Computed values

TaCo3 (I4/mmm); PBE; net spin moment: 0.51 μ_B/atom
SnP (P-3m1); PBE; formation energy: -0.01 eV/atom
Cd₂ZnMgO₄ (Cm, No. 8), periodic 1/1 multilayer; MACE-MPA-0 (machine-learned potential); Debye temperature from elastic wave velocities: 304.9 K
Ga2Al2AsP2Sb (Pm); LDA (remark: doubtful: the gap is so narrow that the bands may be inverted); m_e*: 0.15 mₑ